Calculated properties

Within PBEsol+DMFT, distrontium cuprate (Sr₂CuO₃) [Immm] (-1% [001] uniaxial strain) is found to have a max. instantaneous d moment of 0.756 μB.